Calculated properties

According to DFT (PBEsol), tetragonal InNb2Zr2 (space group P4/nmm) has a bulk modulus K of 125 GPa.